We ran PBEsol on Zr3O4 (I4/mmm) and found that its DOS within ~0.2 eV of E_F is 0.206 states/eV per atom.
When the Zn-Ni-Cu compound ZnNiCu (No. 74) (keeping the MgNiCu lattice) is calculated with HSE06, the DOS within ~0.2 eV of E_F is 0.329 states/eV per atom.
When the Al-Zn compound AlZn₃ (No. 166) (+3% biaxial strain parallel to (0001)) is calculated with HSE06, the DOS within ~0.2 eV of E_F is 0.253 states/eV per atom.
We ran r2SCAN on Au2InSn3 (P-4m2) and found that its DOS within ~0.2 eV of E_F is 0.337 states/eV per atom, its free-carrier plasma energy averaged over all directions is 6.002 eV, its intraband plasma energy for polarisation parallel to the basal plane is 5.837 eV, its c-axis unscreened plasma energy is 6.318 eV, its product of resistivity and electron mean free path, averaged over directions is 13.98 10⁻¹⁶ Ω m² and its (ρλ)_ab is 14.38 10⁻¹⁶ Ω m².
We ran LAK on ordered Hf₀.₂₅Ti₀.₇₅C (No. 65) and found that its DOS within ~0.2 eV of E_F is 0.121 states/eV per atom.
We ran vdW-DF2 on the Zr-Mo-Pd compound Zr₂MoPd (No. 123) and found that its DOS within ~0.2 eV of E_F is 0.669 states/eV per atom and its mean magnitude of the group velocity on the Fermi surface is 3.644 10⁵ m/s.
When the Mg-Sc-Ag-Ni compound MgScAgNi (No. 216) is calculated with r2SCAN, the DOS within ~0.2 eV of E_F is 0.646 states/eV per atom, the mean magnitude of the group velocity on the Fermi surface is 5.556 10⁵ m/s, the free-carrier plasma energy averaged over all directions is 5.808 eV and the product of resistivity and electron mean free path, averaged over directions is 8.844 10⁻¹⁶ Ω m².
When the barium cobalt nickel phosphide BaCoNiP₂ (No. 119) is calculated with HSE06, the DOS within ~0.2 eV of E_F is 0.356 states/eV per atom, the spin polarization near the Fermi level is 30.77 % and the largest atomic spin magnetic moment is 1.528 μ_B.
When Y2CuGa (Fm-3m) is calculated with OFR2, the DOS within ~0.2 eV of E_F is 0.690 states/eV per atom and the mean magnitude of the group velocity on the Fermi surface is 2.790 10⁵ m/s.
When the palladium cadmium phosphide Pd₅CdP (No. 123) (keeping the Pd₅GaP lattice) is calculated with r2SCAN, the DOS within ~0.2 eV of E_F is 0.310 states/eV per atom.
When the tantalum titanium carbide TaTi₅C₃ (No. 157) is calculated with HSEsol, the DOS within ~0.2 eV of E_F is 0.572 states/eV per atom.
We ran r2SCAN on Mo₂CSi (No. 44) (remark: doubtful: the cells may differ in a second way, such as a distortion that only some of them made, so their differences needn't come from the stated change) and found that its DOS within ~0.2 eV of E_F is 0.523 states/eV per atom, its mean magnitude of the group velocity on the Fermi surface is 4.086 10⁵ m/s, its free-carrier plasma energy averaged over all directions is 4.664 eV and its product of resistivity and electron mean free path, averaged over directions is 10.65 10⁻¹⁶ Ω m².
We ran optB88-vdW on Sc4AsP2Te (Cmmm) and found that its DOS within ~0.2 eV of E_F is 0.258 states/eV per atom.
When C15 RbBi₂ (keeping the CsBi₂ lattice) is calculated with r2SCAN (remark: doubtful), the DOS within ~0.2 eV of E_F is 0.679 states/eV per atom.
When MoPt2-type VPt₂ (-2.25% (010) biaxial strain, out-of-plane dimension fixed) is calculated with HSE06, the DOS within ~0.2 eV of E_F is 0.448 states/eV per atom, the mean magnitude of the group velocity on the Fermi surface is 7.057 10⁵ m/s, the E_strained − E_unstrained is 29.07 meV atom⁻¹ and the mean in-plane stress σ_∥ (positive = tensile) is -15.63 GPa.
When PbGe₂Si₂ (No. 160) is calculated with r²SCAN-L, the DOS within ~0.2 eV of E_F is 0.056 states/eV per atom.